Simulation summary

Q: What does r2SCAN give for the (100) surface of Y2NiRu in P4/mmm (ending in half a plane of Y over NiRu)?
A: The directionally averaged tensile surface stress is 1.3 N/m.

Task: estimate the r2SCAN result for NiPt2Ge(111) surface in Fmmm (outermost layer Ni, subsurface PtGe).
Answer: directionally averaged tensile surface stress 4.0 N/m

Q: What does r2SCAN give for In2MgF4(110) surface in C2/c (outermost layer In, subsurface F)?
A: The directionally averaged tensile surface stress is 0.4 N/m.

Q: What does r²SCAN+rVV10 give for Hg3MgSe4(100) surface in P-43m (outermost layer half a layer of Hg, subsurface 2 Se)?
A: The directionally averaged tensile surface stress is 0.2 N/m.

Task: estimate the r²SCAN+rVV10 result for InGeTe2(10-11) surface in R-3m (outermost layer half a layer of In, subsurface Te).
Answer: directionally averaged tensile surface stress 0.4 N/m

Q: What does r2SCAN give for Sn4RhNiCa2(010) surface in Amm2 (outermost layer Sn4RhNiCa2, subsurface Sn4RhNiCa2)?
A: The directionally averaged tensile surface stress is 1.8 N/m.

Task: estimate the r2SCAN result for Zr2YN3(101) surface in I4/mmm (outermost layer half a layer of Y, subsurface N).
Answer: directionally averaged tensile surface stress 0.8 N/m

Q: What does r2SCAN give for PdHfSb(100) surface in Pnma (outermost layer Hf, subsurface Pd)?
A: The directionally averaged tensile surface stress is -1.9 N/m.

Task: estimate the r²SCAN+rVV10 result for stannite HgCu2GeTe4(101) surface in I-42m (outermost layer half a layer of Hg, subsurface Te).
Answer: directionally averaged tensile surface stress -0.1 N/m

Q: What does r2SCAN give for WC-type MoP(0001) surface (outermost layer half a layer of P, subsurface Mo)?
A: The directionally averaged tensile surface stress is 4.0 N/m.

Q: What does r2SCAN give for the (101) surface of BaAg2Ge2 in I4/mmm (ending in half a plane of Ba over Ag)?
A: The directionally averaged tensile surface stress is 0.9 N/m.

Q: What does r2SCAN give for In3La5Ca(10-11) surface in P-62m (outermost layer half a layer of LaIn, subsurface La and La)?
A: The directionally averaged tensile surface stress is 0.7 N/m.

Task: estimate the r2SCAN result for Au2Hf(001) surface in I4/mmm (outermost layer Au, subsurface Hf).
Answer: directionally averaged tensile surface stress 3.3 N/m

Task: estimate the r2SCAN result for M-fergusonite NbLuO4(110) surface (outermost layer LuO, subsurface O).
Answer: directionally averaged tensile surface stress 1.4 N/m

Q: What does r2SCAN give for Cu2O(11-1) surface in P21/m (outermost layer half a layer of Cu, subsurface O)?
A: The directionally averaged tensile surface stress is 0.1 N/m.

Q: What does r2SCAN give for AlZnY(10-12) surface in P63/mmc (outermost layer ZnAl, subsurface 2 Y)?
A: The directionally averaged tensile surface stress is 0.8 N/m.